CsRbAuP [Ama2], (010) surface, 15.2 Å film by LDA (remark: doubtful: so small a gap may close between the k-points) => computed Eg 0.10 eV
Co3Ni3Cu [P63/m] by mBEEF => computed Eg 0.00 eV
ordered Ge0.75Si0.25(010) slab [Pmm2], 13.0 Å film with H-terminated surfaces by LDA => computed Eg 0.49 eV
HfVGa(100) slab [P4/nmm], 9.2 Å thick by PBEsol => computed Eg 0.00 eV
Ag4Zn [C2/m] by HSE06 => computed Eg 0.00 eV
NaP, thin film exposing the (001) face, thickness ≈ 10 Å, Cs substituted for the outermost Na by TASK (remark: doubtful: the result may have an error that comes from the set-up or the analysis) => computed Eg 0.63 eV
SrFeB(100) slab [P4/nmm], 9.2 Å thick by HSE06 => computed Eg 0.00 eV
ordered Cd0.75Hg0.25Se(010) slab [Pmn21], 14.9 Å thick by HSE06 => computed Eg 1.55 eV